aqueous [Cu(C₆H₄O₂)₂]²⁻ + e⁻ → [Cu(C₆H₄O₂)₂]³⁻, ligand, in any protonation state: catecholate; PBE0-D3(BJ)/SMD//B3LYP-D4 with no outer waters and a literature proton hydration energy (remark: the same calculation in ωB97M-V/SMD missed its lab check; the method's mean absolute error on like measurements is 0.38 V); standard reduction potential vs SHE -1.53 V
acid hydrolysis of the Ga–N bond in the GaN cluster model Ga(OH)F(H₂O)-NHGa(OH)₂(H₂O) by aqueous H₃O⁺, 3 additional explicit water molecules, 1 M etchant, hydrolysis; PBE0-D3(BJ)/SMD//B3LYP-D4 (remark: this method missed its lab check; the metal has fewer neighbors than in many solids, so may react far more easily than its film; the metal may hold too few waters; ωB97M-V's barriers on metals are below measured ones; forms with a further bridge, which can be much lower, were left out); Gibbs energy barrier at 25 °C (largest rise from the reactants or any minimum reached first) 61.0 kJ/mol; log10 of the Eyring rate per bond in s⁻¹ (25 °C, 1 mol/L of etchant) 2.1
hexagonal NbN in #187, Pt diffusing by the vacancy mechanism, N-site species + V_N pair, chemical-potential range cut off by elemental precipitation or spontaneous vacancies, stability against other compounds not imposed; DFT (r2SCAN) (remark: this method missed its lab check; diffusion in real samples may be far faster); activation energy of diffusion with equilibrium vacancies (Nb-rich) 4.97 eV; activation energy of diffusion with equilibrium vacancies (N-rich) 7.63 eV
AlN, Ga–Si complex (Ga_Al–Si_Al), charge +1, atom: Ga with 4 N at 1.93 to 2.00 Å, part of the defect; HSE06 ΔSCF on r2SCAN geometries (remark: such values missed their lab check, which had only other elements); core-level Ga 2p binding-energy shift (relative to Ga on Al's site at charge 0) 0.61 eV
[Cd(C₄H₅O₆)(H₂O)₆]+ (solvent: water), capped trigonal prismatic, singlet, ligand bound by 1 carboxyl O, protonated at alcohol O ×2 and carboxyl O; ligand, in any protonation state: L-tartrate; B3LYP-D4/C-PCM with no outer waters; bond length from Cd to the ligand's carboxyl O 2.293 Å; shortest bond length from Cd to water 2.381 Å; longest bond length from Cd to water 2.476 Å
Sb replacing the dangling-bond Ge (backed by two Ge and one O) near Al₂O₃ on Ge(001), distance from interface 1 0.8 Å, within Ge, upper (001) face adjoining Al₂O₃; hybrid DFT (HSE06) (remark: one site in one model); net spin moment (charge state -2) 0.00 μB; length of the Sb atom's shortest bond, to Ge (charge state -2) 2.590 Å; intrinsic atomic orbital (IAO) charge of the Sb atom (charge state -2) 0.03 e
low-density amorphous InGaZnO₄ (5.53 g/cm³), O atom (of a hydroxyl; neighbours In at 2.18 Å (which has 5 O), In at 2.30 Å (5 O), In at 2.35 Å (6 O); H at 0.977 Å; 0.98 Å from the defect) at interstitial H (charge +1; as a hydroxyl; nearest metals In at 2.6 Å, In at 2.6 Å, In at 2.7 Å, Ga at 2.8 Å and Ga at 2.8 Å), broadening = 1 eV, energy calibrated to expt. ZnO peak; LAK with a full core hole on r2SCAN geometries (remark: not checked against measurements; a learned potential made the glass; includes a lasting rearrangement of the glass); peak cross-section of the O K-edge absorption (1st of 3 peaks) 1.42 Mb; peak cross-section of the O K-edge absorption (2nd of 3 peaks) 1.22 Mb; peak cross-section of the O K-edge absorption (3rd of 3 peaks) 0.41 Mb
monoclinic HfO2 in P21/c, Sr on Hf's site next to interstitial Li, net spin 1 μB at charge 0 and 0 μB at charge -1, in a metastable form at charge -1; DFT (r2SCAN) (remark: one charge is never the lowest (negative U); this method missed its lab check); transition level above valence band (0/-1) 0.33 eV; transition level below conduction band (0/-1) 4.25 eV
addition OsO₄(g) + CH₃OH(g) → OsO₃(CH₃O)(OH)(g); ωB97X-D3(BJ); H-O distance (broken bond, in the product) 1.89 Å; H-O Mayer bond order (broken bond, in the product) 0.02; Os-O distance (new bond in the product) 1.96 Å; Os-O Mayer bond order (new bond in the product) 0.82; H-O distance (new bond in the product) 0.97 Å; H-O Mayer bond order (new bond in the product) 0.94
β-Si₃N₄(0001) surface terminated with 6.0 NH₂ and 6.0 NH per nm², band of the less bonded N-H stretch of hydrogen-bonded NH2 bonded to Hf and Si (one mode per cell) at the reacting site before the step N-HfCl2(NH2)* + NH3 → N-HfCl(NH2)2* + HCl (earlier: HfCl4 binds at N-H and loses Cl as HCl, then NH3 replaces the grafted group's Cl with NH2, releasing HCl), 1.5 nm² per periodic cell; r2SCAN+rVV10 (remark: such values missed their lab check in r2SCAN+rVV10); harmonic wavenumber 3514 cm-1; harmonic wavenumber with D in place of H 2578 cm-1
a-SiO₂ surface at a coverage of 4.1 F nm⁻², etch step (*O)SiF3 + CHF3(g) → *OCHF2 + SiF4(g) (CHF3 breaking the last Si-O back bond; once the site has reacted with 2 HF), Si site with initial Si-F bond lengths of 1.56, 1.57 and 1.57 Å and Si-O of 1.60 Å, cleavage of the 1.60 Å bond, 1.45 nm² surface cell; RPBE//r2SCAN+rVV10 (remark: not checked against measurements; a better way to the gas may need less; one patch of a glass that a learned potential made; one site of one small amorphous model; the surface is metastable, as it has a lower form); desorption energy of the gaseous product -0.36 eV
a 5-layer stack of H-MoTe2 in AbA BcB CaC BcB CaC stacking, sites lettered from the bottom, anions in capitals; optB86b-vdW (remark: not checked against measurements; sensitive to the choice of valence shells); spacing between the facing atomic planes of layers 1 and 2 (from the bottom) 3.444 Å; spacing between the facing atomic planes of layers 2 and 3 (from the bottom) 3.446 Å; spacing between the facing atomic planes of layers 3 and 4 (from the bottom) 3.450 Å; spacing between the facing atomic planes of layers 4 and 5 (from the bottom) 3.449 Å
single Mo adatom on the mixed Mo–Si-terminated C11b MoSi₂(110) surface, unreconstructed surface; DFT (r2SCAN) (remark: not checked against measurements; its lowest form is Mo on Si's site plus Si adatom; uses lower magnetic states in which it wasn't relaxed; this ideal face wouldn't be stable in equilibrium); Vineyard attempt frequency (along [-110]) 34 THz; magnitude of the saddle's imaginary frequency (along [-110]) 1.8 THz
Ga₂O₃ with an amorphous structure, Ga atom (bonded to 4 O; 3.01 Å from the defect) at interstitial H (charge +1; as a hydroxyl; nearest metals Ga at 2.3 Å, Ga at 2.4 Å, Ga at 2.7 Å, Ga at 2.7 Å and Ga at 3.0 Å); HSE06 on r2SCAN geometries (remark: such values missed their lab check; a learned potential made the glass); quadrupole coupling C_Q of ⁷¹Ga 12.6 MHz
monoclinic ZrO₂, La–N complex (La_Zr–N_O), charge +3, spin 1/2, on the O site with 3 Zr at a mean 2.09 Å, about C1 symmetry, nucleus: Zr with 7 O at 2.04 to 2.44 Å, 3.41 Å from the atom with the most spin; hybrid DFT (HSE06); quadrupole coupling eQVzz/h of ⁹¹Zr -43.0 MHz; field-gradient asymmetry η 0.70; net spin on the atom (in its Voronoi cell) 0.008 electrons; net s spin on the atom (in its PAW sphere) 0.001 electrons; net p spin on the atom (in its PAW sphere) 0.001 electrons; net d spin on the atom (in its PAW sphere) 0.004 electrons
fourth transition state in the aqueous cleavage of the Ge-O bond of GeF3-OSi(OH)3 (a cluster model of a silicate of Ge) by HF2⁻, 3 further explicit waters, etchant at 1 mol/L, associative path; at this point: Ge-O breaks; ωB97M-V/SMD//B3LYP-D4; Ge-O Wiberg bond order (bond to the leaving group) 0.04; intrinsic atomic orbital charge on the central Ge 1.91 e; intrinsic atomic orbital charge on the leaving O -0.93 e
amorphous In-Zn oxide (In:Zn = 5:1), O atom (bonded to 3 In; 3.69 Å from the defect) at interstitial H (charge -1; as a hydroxyl; nearest metals In at 2.6 Å, In at 2.8 Å, In at 2.8 Å, In at 2.8 Å and In at 2.8 Å); DFT (r2SCAN) (remark: not checked against measurements; a learned potential made the glass; it may ionize in a larger cell; metals trap two of the electrons, and in HSE06 such forms are almost never as stable as charge +1; includes a lasting rearrangement of the glass; without the cell's charged background, about 0.2 eV higher per unit of positive charge; with the core hole its sign may differ); initial-state O 1s binding-energy shift (relative to its element's mean in the defect-free film) -0.75 eV; initial-state O 1s binding-energy shift (relative to the same atom without the defect) -0.42 eV
gaseous Cr(O)H(NMe2), name: (dimethylamido)hydridooxochromium; ωB97M-V//ωB97X-D3(BJ) (remark: not checked against measurements); adiabatic electron affinity 1.63 eV
amorphous In-Zn-O with In:Zn = 2:1, O atom (bonded to 3 In and 1 Zn; 3.86 Å from the defect) at an O vacancy (charge +2; the missing O was bonded to 2 In and 2 Zn; nearest metals Zn at 2.0 Å, In at 2.2 Å, Zn at 2.3 Å, In at 2.4 Å and In at 3.6 Å); DFT (r2SCAN) (remark: such values missed their lab check; a learned potential made the glass; includes a lasting rearrangement of the glass); quadrupole coupling C_Q of ¹⁷O -3.28 MHz; field-gradient asymmetry η 0.18
S diffusion along the Σ7 (21-30)[0001] symmetric tilt grain boundary in hcp Ru; DFT (r2SCAN) (remark: this method missed its lab check); migration barrier of the pair of substitutional S and a vacancy on Ru sites (along [0001]) 1.85 eV; migration barrier of the pair of substitutional S and a vacancy on Ru sites (along [4-510]) 2.88 eV; migration barrier of the S interstitial or interstitialcy (along [0001]) 1.08 eV
bare Pt(111), surface Pt atom (bonded to 9 Pt, and to Ti of the adsorbate; level with the adsorbate-free surface's top heavy atom; one of 2 alike) beside the adsorbed product of the step TiCl3* → TiCl2* + Cl* (earlier: TiCl4 dissociates at its bond to Cl), coverage 0.94 per nm²; r2SCAN+rVV10 (remark: the program warned about the relaxation's electronic state; the product may have lower forms); shortest bond length Pt-Pt 2.74 Å; longest bond length Pt-Pt 2.85 Å; bond length Pt-Ti (to the adsorbate) 3.08 Å
β-ZrF₄ (1̄11) surface, reaction Zr(C2H5)2* + F* + Zn(C2H5)2(g) → Zr(C2H5)3* + ZnF(C2H5)(g) at a top Zr atom (originally bonded to 6 F), 1.80 nm² slab cell; HSE06-D3(BJ)//r2SCAN+rVV10 (remark: not checked against measurements); reaction energy of the ligand's uptake 1.83 eV
SiHCl₃ adsorbed on the Si-terminated (111) face of CoSi₂ after preadsorption of 6.3 CH₂CHCH₂ species per nm², slab cell with a surface area of 1.12 nm²; r2SCAN+rVV10//rev-vdW-DF2 (remark: the same calculation in rev-vdW-DF2 missed its lab check on clean surfaces; the surface itself rearranges; the search may have missed a lower arrangement of the layer); adsorption energy (negative if bound) -0.44 eV; change in adsorption energy from the clean surface (positive if weaker) -0.03 eV
AlH(CH₃)₂ adsorbed on the Al/Ni-terminated (110) surface of NiAl at an acetylacetonate precoverage of 2.4 nm⁻², 1.64 nm² cell, acac: acetylacetonate; RPBE//rev-vdW-DF2 (remark: the same calculation in rev-vdW-DF2 missed its lab check on clean surfaces; an adsorbed state may be short-lived); adsorption energy (negative if bound) -0.34 eV